Computed values

- Rb2Y2NpS6 (space group C2/m): r²SCAN+rVV10 hull distance 3 meV atom⁻¹, E_coh per atom 5.16 eV per atom, volumetric mass density 4.00 g/cm³, formation enthalpy with spin-orbit coupling -2.088 eV per atom